DFT results

| Crystal | Symmetry | Theory | Mean atomic volume [Å³/atom] |
|---|---|---|---|
| tetragonal CrAg3 | I4/mmm | DFT-PBEsol | 16 |